formula & symmetry & method & remark & result & lab value \\
\hline
cesium sodium thulium oxide Cs2NaTmO3 & C2/m, monoclinic & HSE06 hybrid DFT & 4f levels left out & calculated energy gap 4.12 eV & - \\
vanadium rhenium oxide VReO6 & Pc, monoclinic & r2SCAN+rVV10 & - & shear modulus 51 GPa; modulus of elasticity 114 GPa & - \\
Co3As2O6 & I-43m, cubic & r2SCAN+U & - & largest local moment 2.49 μB; magnetization 0.00 T; energy of the lowest non-ferromagnetic order relative to the ferromagnetic state -24 meV per magnetic atom & - \\
kesterite-type Cu2ZnSiTe4 & - & HSE06 hybrid DFT & - & calculated minimum direct band gap 1.48 eV & Cu2ZnSiTe4 (stannite, I-42m): band gap = 1.47 eV (300 K, direct) \\
silver barium copper oxide AgBaCuO4 & C2/m, monoclinic & r2SCAN meta-GGA & - & theoretical density 5.39 g cm⁻³; E_hull (compound itself excluded from the hull) 53 meV per atom; cohesive energy E_c 4.09 eV atom⁻¹ & - \\
intermetallic IrGaAl & F-43m, cubic & r2SCAN meta-GGA & - & heat of formation -0.61 eV atom⁻¹ & - \\
lithium tungsten nitride Li3W3N5 & R3m, rhombohedral & r2SCAN meta-GGA & - & heat of formation -0.74 eV atom⁻¹ & - \\
lithium magnesium arsenide LiMgAs & F-43m, cubic & r2SCANh & - & calculated energy gap 2.19 eV & - \\